With r2SCAN meta-GGA, we obtain for the (310) surface of Y4Pd3 (I-43d) a surface energy per unit area of 1.1 J/m².

With r2SCAN meta-GGA, we obtain for LiTa3Os4(100) surface (Im-3m) a surface energy per unit area of 3.2 J/m².

With r2SCAN meta-GGA, we obtain for the (100) surface of SrIn2O4 (Pnma) a surface energy per unit area of 1.2 J/m².

With r²SCAN+rVV10, we obtain for KNbTe2(0001) surface (R3m) (remark: may be polar) a surface energy per unit area of 0.6 J/m².